Calculations on H5Zr4 (P-42m, no. 111) with TPSS yield a mean density of states in a window of roughly ±0.2 eV centred on EF of 0.474 states/eV per atom. Calculations on S2SnZn (Pm, no. 6) (+2% axial strain in the [100] direction) with rVV10 yield a V/N of 26.3 Å³ per atom. Calculations on NiO3Sc (P4mm, no. 99) (at 3 GPa) with PBEsol yield a V/N of 10.2 Å³ per atom. With PET-OMat-S (machine-learned potential), we obtain for BaO6SrTiZr (Pmmm, no. 47) (at 8 GPa) a V/N of 13.1 Å³ per atom. With PBEsol, we obtain for Al3C4HfTi (P-6m2, no. 187) a mean density of states in a window of roughly ±0.4 eV centred on EF of 0.135 states/eV per atom. Calculations on CoOPdSe (R3m, no. 160) with CHGNet 0.3.0 (machine-learned potential) yield a softest optical mode frequency at q = 0 (negative if unstable) of 68.32 cm-1. Calculations on CdZnSSe (P3m1) (+2% biaxial strain in the (0001) plane, other dimensions held) with PET-OMat-S (machine-learned potential) (remark: without LO-TO splitting) yield a maximum zone-center phonon frequency (no LO-TO splitting) of 250 cm-1. Calculations on PbSe6SnTi2 (P4/mmm, no. 123) with MACE-MPA-0 (machine-learned potential) (remark: without LO-TO splitting) yield a maximum zone-center phonon frequency (no LO-TO splitting) of 221 cm-1. Calculations on CdO8W2Zn (P2, no. 3) (-0.8% (100) biaxial strain) with PBEsol yield a length of lattice vector a of 4.866 angstrom, a cell length b of 5.780 angstrom, a unit-cell edge length c of 4.946 angstrom, a crystallographic density Dx of 8.040 g/cm³, a ⟨dNN⟩ of 1.882 angstrom and a shortest Cd–X distance (X in the first shell) of 2.176 angstrom. Calculations on cubic HfO2 (Fm-3m) with MACE-MPA-0 (machine-learned potential) yield a formation enthalpy of -3.66 eV atom⁻¹. In the lab, HfO2 (phase not stated) shows a formation enthalpy of -1114 kJ/mol (298 K). With PET-MAD-S 1.6+D3(BJ) (machine-learned potential), we obtain for AlGaN2 (R-3m, no. 166) a V/N of 8.7 Å³ per atom. With PBEsol, we obtain for zinc-blende aluminum antimonide a polycrystalline Poisson's ratio ν (Hill average) of 0.273, a Vickers hardness HV from an empirical formula of 4.391 GPa, a vL (polycrystal) of 4.683 km s⁻¹, a polycrystalline transverse sound velocity of 2.618 km s⁻¹ and a Debye temperature from elastic constants of 282.1 K. Experiment gives it a Poisson's ratio of 0.26 (polycrystal, 298 K), a microindentation hardness of 400 kgf/mm² (zinc blende, 20 g load, PMT-3 microhardness tester), a longitudinal speed of sound of 4.85 km/s (298 K), a transverse speed of sound of 2.84 km/s and a Debye temperature of 292 K (referred to 0 K). With PBEsol, we obtain for Au3AsS3 (R3c) a V/N of 20.6 Å³ per atom. With PBEsol, we obtain for Li3O12W4 (Im-3m, no. 229) a V/N of 11.9 Å³ per atom. Calculations on TiSiC2 (P63mc) with LDA yield a formation enthalpy of -0.07 eV atom⁻¹. Calculations on GeBi3SbS7 (P3m1) with optB88-vdW yield an electron band mass of 0.23 mₑ.